Calculated properties

Crystal	Symmetry	Method	Volume [Å³ per atom]
Ga3AlSb4	Pm	LDA	28